Calculated properties

SrCa4MgO6 (space group C2/m) | vdW-DF-cx (remark: doubtful: it includes the strain energy of another functional's geometry) | ΔH_mix relative to SrCa5O6 (C2/m) and SrMg5O6 (C2/m): 27.39 meV/atom